Simulation summary

| Compound | Symmetry | System | Functional | Remark | Result |
|---|---|---|---|---|---|
| monoclinic Ni₂CuI₆ | C2/m, #12 | 2D slab, 2-layer-thick film | PBE+D3(BJ) | not the ground state | mean nearest-neighbour distance 2.694 Å; out-of-plane distance between the outermost atoms 9.701 Å; average spacing between adjacent layers 6.475 Å |
| LaNi2Ge2 | I4/mmm | (100) surface, 4.2 Å film | DFT (r2SCAN) | - | mean nearest-neighbour distance 2.411 Å; separation of the film's two opposite outermost atomic planes 2.541 Å; closest atom–atom distance 2.351 Å |
| orthorhombic TiNb | Cmmm, #65 | (1 0 0) facet, 6.4 Å slab | DFT (PBEsol) | - | mean nearest-neighbour distance 2.732 Å; separation of the film's two opposite outermost atomic planes 4.635 Å; closest atom–atom distance 2.724 Å |
| cubic Cu₂O | Pn3̄m, #224 | (1 1 1) facet, 10.0 Å slab | DFT (PBE) | - | mean nearest-neighbour distance 1.858 Å; separation of the film's two opposite outermost atomic planes 8.845 Å; closest atom–atom distance 1.831 Å |